Calculated properties

With SevenNet-0 (machine-learned potential), we obtain for HfO₄Zr (space group No. 88) a volume of 11.5 Å³ per atom.